Calculated properties

Formula  Symmetry  System  Functional  Electronic density of states near the Fermi level (within about 0.4 eV) [states/eV per atom]  ΔE vs. the undeformed cell [meV/atom]  avg. in-plane stress (+ = tension) [GPa]
AlC₃Hf₂W₂  P3̄m1  -3% biaxial strain in the (0001) plane  PBE  0.379  35.31  -14.32